{"compound": "Ga₂MgSiAs₄", "space_group": "No. 121", "system": "light: sun, lifetime: 1, gap: HSE06, bands: semilocal", "method": "AMSET (on r2SCAN's bands)", "mobility of electrons in the cell [cm²/(V s)]": 1431.5, "mobility of holes in the cell [cm²/(V s)]": 222.0}
{"compound": "Ga₂SiO₅", "space_group": "No. 62", "method": "r2SCAN+rVV10", "calculated band gap [eV]": 4.24}
{"compound": "Cd₂SrTe₂O₇", "space_group": "No. 5", "method": "r²SCAN", "density [g/cm³]": 6.03, "energy above competing phases [meV/atom]": 82, "cohesive energy [eV/atom]": 3.90}
{"compound": "GaPd₆Ni", "space_group": "No. 123", "method": "r²SCAN", "volume [Å³ per atom]": 14.3}
{"compound": "TiZr₆LiB₁₆", "space_group": "No. 191", "method": "r²SCAN", "net magnetic moment [μB per atom]": 0.00}
{"compound": "SnMnBi₂S₆", "space_group": "No. 146", "method": "r2SCAN+rVV10", "net magnetic moment [μB per atom]": 0.00}
{"compound": "Nb2MoO6", "space_group": "Pna21", "method": "HSE06", "volume [Å³ per atom]": 11.6}
{"compound": "Mn2Au2Te", "space_group": "C2/m", "method": "r2SCAN+rVV10", "volume [Å³ per atom]": 22.1}
{"compound": "WCs₄S₅", "space_group": "No. 11", "method": "r²SCAN", "volume [Å³ per atom]": 42.1}
{"compound": "Zn₂Er", "space_group": "No. 191", "method": "r²SCAN", "density [g/cm³]": 8.58, "states at Fermi level [per eV per atom]": 0.518}
{"compound": "NbAlInSe₅", "space_group": "No. 1", "method": "r2SCAN+rVV10", "net magnetic moment [μB per atom]": 0.00}
{"compound": "ZnFeMg₂Ge₂", "space_group": "No. 129", "method": "r²SCAN", "net magnetic moment [μB per atom]": 0.00}
{"compound": "Al₂PtFe", "space_group": "No. 225", "method": "r²SCAN", "shear modulus [GPa]": 87, "Young's modulus [GPa]": 221}
{"compound": "VTi₂O₆", "space_group": "No. 14", "method": "r2SCAN+U", "remark": "the magnetic order is undecided", "largest atomic moment [μB]": 0.81, "magnetisation [T]": 0.13, "lead of parallel spins over the best other order [meV per magnetic atom]": 0.0}
{"compound": "CoNi₄GeO₈", "space_group": "No. 216", "method": "r2SCAN+U", "net magnetic moment [μB per atom]": 0.21}
{"compound": "Ca₂GaC₂N₅", "space_group": "No. 36", "method": "r²SCAN", "density [g/cm³]": 3.02, "energy above competing phases [meV/atom]": 57, "cohesive energy [eV/atom]": 5.51}
{"compound": "Cs4Ag2VPS8", "space_group": "C2", "method": "HSE06", "net magnetic moment [μB per atom]": 0.00}
{"compound": "Au₂PtO₅", "space_group": "No. 2", "method": "r²SCAN", "volume [Å³ per atom]": 14.4}
{"compound": "Sn₄AuSc", "space_group": "No. 160", "method": "PBEsol", "formation energy [eV per atom]": -0.33}
{"compound": "GeTaN₃", "space_group": "No. 119", "method": "r²SCAN", "remark": "the magnetic order is undecided", "largest atomic moment [μB]": 0.12, "magnetisation [T]": 0.04, "size of the spin polarisation at Fermi level [%]": 75}
{"compound": "Zr3O", "space_group": "P-31m", "system": "(2-1-12) surface", "method": "r²SCAN", "surface energy [J/m²]": 1.80}
{"compound": "Mn₃CrTiHf", "space_group": "No. 160", "method": "r²SCAN", "bulk modulus [GPa]": 84}
{"compound": "chernovite (yttrium arsenate)", "method": "r²SCAN", "density [g/cm³]": 4.81, "energy above competing phases [meV/atom]": -191, "cohesive energy [eV/atom]": 5.68, "measured": "density 4.85 g/cm³ (chernovite (zircon type))"}
{"compound": "ScCrF6", "space_group": "Fm-3m", "method": "HSE06", "bulk modulus in HSE06 [GPa]": 109, "shear modulus in HSE06 [GPa]": 51, "Young's modulus in HSE06 [GPa]": 132}